{"compound": "diamond cubic silicon", "system": "Hf_{i} center, charge +1, spin 3/2, about Td symmetry, nucleus: Si with 4 Si at 2.35 to 2.36 Å, 5.96 Å from the atom with the most spin, mean of 12 alike", "method": "PBEsol on HSE06 geometries", "Voronoi atomic spin population ρ [electrons]": 0.011}